First-principles data

Within r²SCAN+rVV10, a zero-bias junction of FE ZrO₂(001) (Pca2_1) with Ti-terminated TiN(111) on both sides (8 cation planes thick, rock-salt TiN strained to fit the film, abrupt single-domain model, polarization counted from cubic fluorite, polarized from bottom to top, with one O moved from the film's outermost layer into the electrode at the bottom interface, one per 80 Å², neutral cell, planes counted from the interface that the polarization points away from) (remark: not checked against measurements; an electrode reconstructed; the defect may be spread over several sites) is found to have a layer-resolved defect-induced band shift vs. E_F (cation layer 1) of 0.06 eV, a layer-resolved defect-induced band shift vs. E_F (cation layer 2) of 0.11 eV, a layer-resolved defect-induced band shift vs. E_F (cation layer 3) of 0.07 eV, a layer-resolved defect-induced band shift vs. E_F (cation layer 4) of 0.04 eV, a layer-resolved defect-induced band shift vs. E_F (cation layer 5) of 0.04 eV and a layer-resolved defect-induced band shift vs. E_F (cation layer 6) of 0.02 eV.
a short-circuited W(110)/wurtzite AlN(0001)/W(110) capacitor (8 cation planes thick, bcc W strained to fit the film, abrupt single-domain model, polarized from bottom to top, with one N vacancy in the layer of cation plane 4 from the bottom, one per 42 Å², neutral cell, planes counted from the interface that the polarization points away from) was studied in r²SCAN+rVV10 (remark: not checked against measurements), where its layer-resolved defect-induced band shift vs. E_F (cation layer 1) equals -0.15 eV, its layer-resolved defect-induced band shift vs. E_F (cation layer 2) equals -0.78 eV, its layer-resolved defect-induced band shift vs. E_F (cation layer 3) equals -1.39 eV, its layer-resolved defect-induced band shift vs. E_F (cation layer 4) equals -1.89 eV, its layer-resolved defect-induced band shift vs. E_F (cation layer 5) equals -1.34 eV and its layer-resolved defect-induced band shift vs. E_F (cation layer 6) equals -0.91 eV.